Calculated properties

We ran LAK with a full core hole on r²SCAN geometries on an O atom (neighbours Ga at 1.87 Å (which has 4 O), In at 2.17 Å (5 O), In at 2.20 Å (5 O), Zn at 2.36 Å (4 O)) in amorphous InGaZnO₄ quenched at 3 K/ps (defect-free, quenched sample 3, 1 eV broadening, energy scale calibrated to ZnO's measured peak) (remark: not checked against measurements; a learned potential made the glass) and found that its σ_peak (O K-edge absorption, 1st of 3 peaks) is 1.07 Mb, its O K-edge absorption cross section at the 2nd of 3 peaks is 0.74 Mb and its peak absorption cross section σ_peak at the oxygen K edge (3rd peak out of 3) is 0.39 Mb. When a C atom (in C4H11HfO3; bonded to 2 H, O and C; one of 2 alike) of the adsorbed product of the step O-Hf(OEt)3* + H2O → O-Hf(OH)(OEt)2* + EtOH (earlier: Hf(OEt)4 monomer binds at O-H and loses OEt as EtOH) on SiO₂(101) (α-cristobalite, single SiOH: 4.9 nm⁻²) (coverage 0.61 per nm²) is calculated with PBEsol ΔSCF on r²SCAN+rVV10 geometries (remark: not checked against measurements; the product may have lower forms), the core-level C 1s binding-energy shift (relative to C bonded to 2 H, O and C in gaseous Hf(OEt)4) is -0.08 eV.